Simulation summary

decomposition of adsorbed CH3NC(CH2)NCH to adsorbed CH3NCCH2 and adsorbed HCN on the Ru(10-11) surface was studied in r2SCAN+rVV10//rev-vdW-DF2 (remark: the same calculation in rev-vdW-DF2 missed its lab check), where its reaction barrier measured from the adsorbed reactant equals 0.63 eV.
a bilayer of H-MoSTe (S-Mo-Te from the bottom) on WSe2 sliding from AbA BaB to AbA CbC stacking (sites lettered from the bottom, anions in capitals, strained to a common lattice) was studied in LDA (remark: not checked against measurements; the LDA lacks long-range dispersion), where its interlayer binding energy (BE) for the stacking sequence AbA BaB equals 13.56 meV/Å².
an adatom of O on free-standing monolayer GeS (puckered) was studied in dielectric-dependent range-separated hybrid r2SCAN (remark: the defect holds the carrier little better than the perfect sheet does; the same atoms are lower as another defect; an unsure charge correction; a charge is only barely stable; such values missed their lab check), where its E(2+/0) - E_VBM equals 0.14 eV, its E_CBM - E(2+/0) equals 3.32 eV and its CTL (+2/0) w.r.t. vacuum equals -6.00 eV.
Within r²SCAN, an extra Tl atom in amorphous Si3N4 (charge +1, mean over cells' lowest sites) (remark: this method missed its lab check; a learned potential made the glass; the guest binds to a flaw of the glass in some cells) is found to have a nearest-neighbour distance from Tl of 2.50 Å.
SiCl2SiCl3 adsorbed on Si-terminated ZrSi2(021) (axes c < a < b) was studied in rev-vdW-DF2, where its d(Cl_ads–Zr_surf), shortest equals 2.92 Å, its shortest Si(adsorbate)–Si(surface) bond length equals 2.32 Å, its d_max(Cl-Si) within the adsorbate equals 2.15 Å and its Si-Si bond length of the adsorbed species equals 2.38 Å.
A chlorine atom occupying an oxygen lattice site (Cl(O)) in monoclinic zirconium oxide (charge +2, spin 1/2, on the O site with 3 Zr at a mean 2.09 Å, about C1 symmetry, nucleus: Zr with 6 O at 2.02 to 2.33 Å and 1 Cl at 2.45 Å, 2.33 Å from the atom with the most spin) was studied in DD-PBE0 on HSE06 geometries (remark: this charge is never the stable one; the isotropic part is numerically unsure by about 3 MHz; the isotropic part lacks core polarization), where its ⁹¹Zr isotropic hyperfine coupling constant equals 6.16 MHz.
The reaction SiH3* + H* → SiH2* + H2(g) (elimination from an adsorbed fragment; the group's H leaves with the other site's H) at two neighbouring rebonded atoms at a step's foot (Si-SiH3 and Si-H) on otherwise H-terminated Si(001)-(2×1) with rebonded SB steps (4.73 nm² cell) was studied in rev-vdW-DF2//r2SCAN+rVV10 (remark: not checked against measurements), where its reaction barrier equals 2.87 eV and its barrier for the back reaction of the adsorbed products equals 1.83 eV.
The reaction CoCp(CO)2 → Co(C5H5)(CO)* + CO (CoCp(CO)2 = dicarbonyl(cyclopentadienyl)cobalt) on amorphous Al2O3 with 7.2 OH/nm² (1.11 nm² cell) was studied in r2SCAN+rVV10 (remark: not checked against measurements; one patch of a glass that a learned potential made; the slab has a lower form), where its energy change of reaction from isolated reactants to adsorbed products equals 0.49 eV, its overall energy change of reaction from isolated reactants to isolated products equals 0.74 eV and its desorption energy E_des of the gas-phase product equals 0.25 eV.